monoclinic hafnium(IV) oxide in P2_1/c, Si–vacancy defect pair (Si_Hf–Va_O), charge +1, spin 1/2, on the O site with 3 Hf at a mean 2.08 Å, about C1 symmetry, nucleus: Hf with 7 O at 2.02 to 2.36 Å, 3.46 Å from the atom with the most spin by PBEsol on HSE06 geometries (remark: hardly checked against measurements for such a metal; this charge is never the stable one; the orbital term is left out, and may be large; the isotropic part lacks core polarization) → isotropic hyperfine coupling constant of ¹⁷⁷Hf 14.2 MHz, b(¹⁷⁷Hf) in A∥ = a + 2b 0.32 MHz